At the DFT-PBE level, CoZn [P-6m2, hexagonal] shows a net spin moment of 0.7 μB/atom.
At the PET-OMat-S (machine-learned potential) level, MnPt2Ni9 [P4/mmm, tetragonal] (remark: without LO-TO splitting) shows a highest Γ-point phonon frequency of 272 cm^-1.
At the DFT-PBEsol level, NaZnO4 [P2/m, monoclinic] shows a shortest Zn nearest-neighbour distance of 2.090 angstrom and a maximum distance from Zn to its first-shell neighbors of 2.099 angstrom.
According to SevenNet-0 (machine-learned potential), PdNi6AuIn4 [Pmm2] (+1.6% biaxial strain in the (001) plane) has a strain energy per atom of 3.414 meV/atom and an average in-plane normal stress (+ tensile, − compressive) of 2.063 GPa.
According to rev-vdW-DF2, LiSbO2 [P4mm, tetragonal] has a ΔH_f of -1.7 eV/atom.
According to MACE-MPA-0 (machine-learned potential), Ga2SiO5 [Pnma, orthorhombic] ((010)-plane biaxial strain: -1%) has a strain energy per atom of 1.529 meV/atom and an average in-plane normal stress (+ tensile, − compressive) of -2.109 GPa.
According to RPBE, PtNi3Ge4 [P4/mmm, tetragonal] (external pressure of 5 GPa) has a DOS near E_F (about ±0.2 eV) of 0.560 states/eV per atom.
According to DFT (r2SCAN), NaCuCl2 [R-3m, rhombohedral] has an average electron effective mass of 0.35 m₀.